Calculated properties

Task: estimate the r2SCAN+rVV10 result for Hf₀.₂₅Zr₀.₇₅O₂:Sc (Pca2₁, 12.5% cation-site substitution, 3.12% of O sites vacant for charge balance) (no applied stress, random alloy modelled by one Zr₂₁Hf₇Sc₄O₆₂ SQS, single-domain, axis convention: 1 the longest axis, 3 parallel to P on the fluorite-referenced branch) (remark: not checked against measurements).
Answer: piezoelectric coefficient d31 10.0 pm/V, piezoelectric coefficient d32 -8.2 pm/V, piezoelectric coefficient d15 2.6 pm/V and piezoelectric coefficient d24 15.1 pm/V